1. fcc Al, neutral interstitial H atom, 27-site supercell: PBE (remark: doubtful) density of states within about 0.4 eV of the Fermi energy 0.420 states/eV per atom